{"compound": "heavily doped InGaZnO4 (R3m) in which 3.1×10²¹ titanium atoms per cm³ replace 25% of the indium atoms", "system": "crystal with Ga and Zn in separate layers, periodic array of neutral dopants, at the undoped r2SCAN lattice, no spin-orbit coupling", "method": "LAK on r2SCAN geometries", "remark": "not checked against measurements; dopant states pin the Fermi level, so the carrier count is an estimate", "mean energy of the third-lowest majority-spin Ti d level in the conduction band (above the valence band edge) [eV]": 3.86, "bottom of the third-lowest majority-spin Ti d level in the conduction band (above the valence band edge) [eV]": 3.72, "top of the third-lowest majority-spin Ti d level in the conduction band (above the valence band edge) [eV]": 4.12, "filling of the third-lowest majority-spin Ti d level in the conduction band [%]": 0.0, "share on Ti of the third-lowest majority-spin Ti d level in the conduction band [%]": 84}